{"formula": "m-HfO2", "case": "bismuth substituting for hafnium (Bi_Hf), charge 0, spin 1/2, about C1 symmetry, nucleus: Hf with 7 O at 2.03 to 2.24 Å, 3.93 Å from the atom with the most spin", "xc": "HSE06 hybrid DFT", "remark": "this charge is never the stable one", "N↑ − N↓ in the atom's Voronoi cell [electrons]": 0.006, "p-orbital spin population in the atom's PAW sphere [electrons]": 0.001, "d-projected spin magnetization within the atom's PAW sphere [electrons]": 0.006}
{"formula": "F at a subsurface interstitial site of Sc-terminated ScSi(010)", "case": "axes c < a < b, the most weakly bound atom of an adsorbed layer of 10.3 F atoms/nm² (6 per cell), with the others left on the surface, most stable site 2.15 to 4.3 Å deep", "xc": "rev-vdW-DF2", "largest shift in a host atom's position caused by all fluorine atoms in the cell [Å]": 1.11, "total host strain energy E_strain from all F atoms in the cell [eV]": 4.73}
{"formula": "GaAlAs2 (P-4m2) with S on 6.25% of the As sites (1.4×10²¹ cm⁻³)", "case": "ordered alloy, periodic array of neutral dopants, at the undoped r2SCAN lattice, no spin-orbit coupling", "xc": "LAK on r²SCAN geometries", "remark": "not checked against measurements; the sampled k-points may miss some valleys", "Fermi level position with respect to the conduction band edge (EF − Ec) [eV]": 0.467}
{"formula": "transition state in the aqueous cleavage of the Ge-H bond of Ge(GeH3)(SiH3)2-H (a cluster model of SiGe) by F⁻", "case": "3 further explicit waters, etchant at 1 mol/L, direct path with no adduct; at this point: Ge-F forms, Ge-H breaks and H transfer", "xc": "ωB97M-V/SMD//B3LYP-D4", "WBI(Ge–H_leaving)": 0.10, "intrinsic atomic orbital partial charge on the central germanium atom [e]": 0.34, "IAO-derived partial atomic charge on the H being displaced [e]": -0.18, "Wiberg bond index of the forming Ge–F bond": 0.48}